Crystal  System  Functional  Remark  Result
V_O–Cl complex near the a-SiO₂/a-InGaZnO₄ interface  at a depth of 0.8 Å in amorphous InGaZnO₄ from interface 1  HISS  one site in one model; a lower structure may be missing; not checked against measurements  dissociation energy for release of a free Cl atom, defect charge q = +2 in both initial and final states 0.81 eV; energy released on binding a free Cl atom, with the Fermi level at the valence-band maximum of amorphous InGaZnO₄ 1.30 eV; Cl binding energy with EF at midgap of a-InGaZnO₄ (free-atom reference, positive = bound) 1.73 eV; Cl binding energy with EF at the conduction band edge of a-InGaZnO₄ (free-atom reference, positive = bound) 3.51 eV
complex of one oxygen vacancy and one added chlorine atom near the boundary between an amorphous Al₂O₃ film and bixbyite-phase In₂O₃(001)  0.0 Å from interface 1, on the bixbyite In₂O₃ side  HSE06  one site in one model; includes a wider rearrangement of the stack; not checked against measurements  dissociation energy for release of a free Cl atom, defect charge q = +1 in both initial and final states 5.03 eV; chlorine binding energy relative to the gas-phase atom (Fermi level at the valence-band maximum of In₂O₃ in the bixbyite structure, positive if favourable) 2.38 eV; Cl removal energy referenced to the free atom at EF = (Ec + Ev)/2 of bixbyite In₂O₃ (positive if bound) 3.68 eV; binding energy with respect to free atomic chlorine for a Fermi level at the conduction-band edge of bixbyite-type In₂O₃ (positive means favourable) 4.38 eV
V_O–Cl complex near the a-HfO₂/a-In₂O₃ interface  at a depth of 1.0 Å in amorphous HfO₂ from interface 1  HISS  one site in one model; a lower structure may be missing; includes a wider rearrangement of the stack; not checked against measurements  energy released on binding a free Cl atom, with the Fermi level at the valence-band maximum of amorphous In₂O₃ 3.57 eV